DFT results

Formula & Symmetry & Case & Method & Result \\
\hline
ZrMoSe₂Te₂ & P2/m, #10 & - & rVV10 & bulk elastic modulus 36 GPa \\
AlN & Fm3̄m, #225 & +1.5% [001] uniaxial strain & MN12-L & directionally averaged hole effective mass (harmonic mean) 0.620 mₑ \\
Ag₄Cd₂SiGeS₈ & Pm, #6 & biaxially strained by +2% in the (001) plane & r²SCAN & directionally averaged hole effective mass (harmonic mean) 0.729 mₑ; total energy per atom referenced to zero strain 4.035 meV atom⁻¹; mean in-plane normal stress in the tension-positive convention 1.488 GPa \\
Te2Se & P63mc & started as P63mc & r2SCAN+D3(BJ) & cell parameter a 4.072 angstrom; c-axis length 12.67 angstrom; crystallographic density Dx 6.100 g/cm³; average nearest-neighbor distance 2.901 angstrom; min. NN distance for Te 2.848 angstrom \\